Simulation summary

According to PBEsol on HSE06 geometries, a pair made of a Na atom occupying a Mg lattice site and a N atom occupying an O lattice site (NaMg–NO) in periclase (MgO) (charge +1, spin 1/2, about Cs symmetry, nucleus: Mg with 5 O at 1.93 to 2.15 Å and 1 N at 1.97 Å, 1.97 Å from the atom with the most spin) (remark: this charge is never the stable one) has a ²⁵Mg quadrupolar coupling constant CQ of 10.5 MHz and a Voronoi atomic spin population ρ of -0.003 electrons.